| formula | space group | theory | remark | formation energy [eV per atom] | experiment |
|---|---|---|---|---|---|
| Ta3Ti2HfN6 | Pmm2, #25 | r2SCAN | doubtful: it includes the strain energy of another functional's geometry | -1.47 | - |
| Sn2CuAg5 | Pm, #6 | SevenNet-0 (machine-learned potential) | - | 0.00 | - |
| TaNbP2 | P3m1 | r2SCAN | - | -0.22 | - |
| ZrNbN2 | P4/mmm, #123 | rev-vdW-DF2 | - | -1.62 | - |
| WSnS4 | P-6m2 | vdW-DF-cx | doubtful: it includes the strain energy of another functional's geometry | -0.52 | - |
| Zr2BiKO6 | P4/mmm, #123 | PW91 | doubtful: it includes the strain energy of another functional's geometry | -2.58 | - |
| PbSi5C6 | Cm, #8 | PBE | doubtful: it includes the strain energy of another functional's geometry | 0.18 | - |
| SnPbC2 | P3m1, #156 | r2SCAN | - | 1.04 | - |
| NbTa2AsO10 | Pm, #6 | PBE | - | -2.25 | - |
| PdNiGe | P4/nmm | MACE-MPA-0 (machine-learned potential) | - | -0.46 | - |
| 3C-carborundum | - | PBEsol | - | -0.27 | formation enthalpy = -65.3 kJ/mol (β, cubic, 298 K) |
| ZnGeN2 (zinc germanium dinitride) | R3m, #160 | PBEsol | - | -0.12 | - |